Simulation summary

We ran r2SCAN on Sr₃Ga₂TaO₉ [P3̄m1, trigonal] and found that its electronic density of states N(EF) with SO coupling is 0.20 per eV per atom. We ran r2SCAN on Hf3MnIr2 [P4/mmm] and found that its first-neighbor distance r(Hf–Mn) is 2.75 Å and its first-neighbor distance r(Hf–Ir) is 2.79 Å.